DFT results

Formula & Space group & System & Theory & Result \\
\hline
MgZrPt & F$\bar{4}$3m, #216 & wavelength: 633, thickness: 10 & DFT (PBEsol) & chroma 21; flat-surface absorptance averaged over the solar spectrum 48 %; light transmittance τ$_{v}$ for a 10-nm-thick layer 19 %; bandwidth of hyperbolic dispersion 0.00 eV \\
CsCl-type SnSb & - & - & r2SCAN meta-GGA & flat-surface absorptance averaged over the solar spectrum 15 %; −Re(ε)/Im(ε) at a wavelength of 633 nm 1.05; reflectance at 633 nm 77 %; daylight transmittance at a film thickness of 10 nm 11 % \\
Cs$_{2}$Au$_{3}$Zn$_{3}$ & P3m1, #156 & - & r2SCAN meta-GGA & net spin moment 0.00 μ_B/atom \\
Ca$_{2}$NiTiO$_{6}$ & C2/m, #12 & - & HSE06 hybrid DFT & calculated E$_{g}$ (direct) 1.96 eV \\